First-principles data

According to hybrid DFT (HSE06), monoclinic Cs2Zn2O3 in C2/m, #12 has a formation energy of -1.23 eV per atom. According to DFT (r2SCAN), the (100) face of rocksalt BaO (remark: with the H2O split) has an adsorption energy of H2O of -1.56 eV. At the r²SCAN+rVV10 level, the (0001) face of hexagonal CsNdSe2 in P63/mmc, #194 (another cut) (remark: may be polar) shows a surface energy of 1.14 J/m². At the the study of adsorption in HSE06 (starting from r²SCAN's structures) level, the (001) face of triclinic Li2IrO3 in P-1, #2 shows an adsorption energy of CO by HSE06 of -1.10 eV. According to r²SCAN+U, the (112) surface of Cd2V2O7 in I41md (remark: may be polar) has a surface energy of 0.88 J/m². At the r²SCAN+rVV10 level, cubic Mn3AlN in Pm-3m, #221 shows a density of 5.67 g/cm³, an energy above competing phases of 224 meV/atom, a cohesive energy of 4.23 eV/atom and a states at Fermi level of 0.23 per eV per atom. According to r²SCAN+rVV10, trigonal GaCr3Te8 in P-3m1, #164 has a net magnetic moment of 0.00 μB per atom. At the DFT (r2SCAN) level, tetragonal LiCd2AlTe4 in I-4, #82 shows a density of 4.93 g/cm³, an energy above competing phases of 3 meV/atom and a cohesive energy of 2.76 eV/atom. According to r²SCAN+rVV10, Cs2AgBiSe3 in P213 has a volume of 36.1 Å³ per atom. At the r²SCAN+rVV10 level, trigonal CeThO4 in P-3m1, #164 shows a shear modulus of 75 GPa and a Young's modulus of 197 GPa. According to DFT (r2SCAN), tetragonal Ta3Co2Ni4 in I4/mmm, #139 has a root-mean-square Fermi velocity of 2.86 10⁵ m/s, a plasma frequency along a of 3.35 eV, a plasma frequency along b of 3.35 eV and a plasma frequency along c of 1.97 eV. According to HSEsol, cubic LiMg26Se26I in F-43m, #216 has a formation energy of -1.38 eV per atom. According to r²SCAN+D4, AsPSe3 in P21/c has a volume of 27.2 Å³ per atom. According to DFT (r2SCAN), AlMo4N6 in P-31m has a volume of 10.0 Å³ per atom. At the DFT (r2SCAN) level, Ti2FeCo3Ge2 in Pn-3m shows a density of 8.06 g/cm³, an energy above competing phases of 57 meV/atom, a cohesive energy of 4.93 eV/atom and a states at Fermi level of 0.23 per eV per atom. At the DFT (r2SCAN) level, the (321) face of cubic NiGa2 in Im-3m, #229 (no spin) shows a surface energy of 1.20 J/m². According to DFT (r2SCAN), the (100) face of cubic Y3AlN in Pm-3m, #221 has a surface energy of 1.20 J/m². At the r²SCAN+rVV10 level, trigonal CsLu2CuTeSe3 in P3m1, #156 shows a formation energy of -1.53 eV per atom. At the hybrid DFT (HSE06) level, rhombohedral Sc12Ga3SbO24 in R3, #146 shows a theoretical band gap with spin-orbit coupling of 3.82 eV, a density of 4.47 g/cm³ and an energy above competing phases of 60 meV/atom. According to HSEsol, monoclinic Rb2BaCa2ThO6 in C2/m, #12 has a theoretical band gap of 4.40 eV. According to r²SCAN+rVV10, tetragonal Rb2Mg7Te8 in P-4m2, #115 has a net magnetic moment of 0.00 μB per atom. According to hybrid DFT (HSE06), orthorhombic Ti3O3N2 in Cmcm, #63 has a formation energy of -2.46 eV per atom. According to DFT (r2SCAN), CuSO4·H2O in P-1 has a density of 3.33 g/cm³, an energy above competing phases of -15 meV/atom and a cohesive energy of 4.05 eV/atom. At the r²SCAN+U level, monoclinic Ni38TeO40 in Cm, #8 shows a largest atomic moment of 1.66 μB, a magnetisation of 0.00 T and a lead of parallel spins over the best other order of -99 meV per magnetic atom.